a freestanding (101)-oriented tetragonal Hf0.5Zr0.5O2 (P42/nmc) thin film with a thickness of 5 cation layers (layered order with alternate Hf and Zr planes, 3.6 × 3.6 × 5.2 Å reference cell for indices, +1.5% biaxial lattice strain, no surface passivation) was studied in PBEsol on r²SCAN+rVV10 geometries (remark: not checked against measurements; it may have no barrier to the lower form; only metastable), where its surface energy (mean of both faces, relative to the equally strained crystal) equals 1.27 J/m2, its energy relative to the bulk monoclinic (P21/c) phase without strain equals 485.4 meV per cation and its vacuum level at the polarization's positive face minus that at its negative face equals -0.06 eV.